Computed values

otherwise clean 2×2-reconstructed InP(111)A, reaction C2H5* → H* + C2H4(g) (β-hydride elimination; the group's β H atom goes to a surface P atom that is bonded to its site) at two bonded surface atoms (In-C2H5 and bare P), 1.80 nm² cell by RPBE//r²SCAN+rVV10 (remark: not checked against measurements) → reaction barrier 1.37 eV, reverse activation energy from the adsorbed products 0.51 eV
In in place of one Si atom in the top plane of the Mo/Si-terminated tetragonal MoSi2(110) surface, In relaxes off the site by rev-vdW-DF2 → In z-coordinate relative to the top atoms of the clean slab (positive towards vacuum) 0.94 angstrom, distance of In from the ideal lattice position 0.94 angstrom, nearest-neighbor In–Si distance 2.75 angstrom, nearest-neighbor In–Mo distance 2.89 angstrom, net charge on indium (Bader partitioning) 0.16 e, largest shift in a host atom's position 0.10 angstrom
hydroxylated (101) face of α-cristobalite SiO2 with 4.9 OH nm⁻² present as single silanols, band of the Ta-O stretch of OH bonded to Ta (one mode per cell) at the reacting site after the step Ta-O-H* + HfCl4 → Ta-O-HfCl3* + HCl (earlier: TaCl5 binds at O-H and loses Cl as HCl, then H2O replaces the grafted group's Cl with OH, releasing HCl (four times)), 1.6 nm² cell by GGA-PBEsol (remark: such values missed their lab check in r2SCAN+rVV10; the product may have lower forms; less sure, as it couples to atoms that were held) → harmonic vibrational wavenumber ν̃ 758 1/cm
polar orthorhombic (Pca21) HfO2 with La on 6.25% of the cation sites and Ta on 6.25% of the cation sites, (001) film at 0% biaxial strain, one quasi-random Hf28La2Ta2O64 cell, uniform polarization reversal with oxygen crossing the cation planes, through Pbcm by r²SCAN (remark: not checked against measurements) → energy barrier for polarization reversal 167.5 meV per formula unit, energy difference between the reversed and initial states at fixed dopant positions 0.4 meV per formula unit, half of the polarisation reversal 2P_s along the c-axis 70.3 μC/cm2